First-principles data

Calculations on C₁₆H₁₃F₆N₅O (P1) with r²SCAN+rVV10 yield an electron effective mass of 2.80 m0. With r²SCAN+rVV10, we obtain for C18H8Ag3N3O3 (C2/c) an electron effective mass of 3.10 m0. With DFT-r2SCAN, we obtain for CaH₄As₂O₈ (P1̄) an electron effective mass of 0.52 m0. With r²SCAN+rVV10, we obtain for Ag₂ScInSe₄ (I4̄) an electron effective mass of 0.33 m0.